Q: What does DD-RSH-CAM give for Sn on Te's site in rhombohedral Sb2Te3 (R-3m) (on the 6c site with 3 Sb neighbours at a mean 3.00 Å)?
A: The distance between Sn and its nearest neighbor Sb in the -2 charge state is 2.98 Å and the Sn displacement from the ideal lattice site, charge state -2 is 0.50 Å.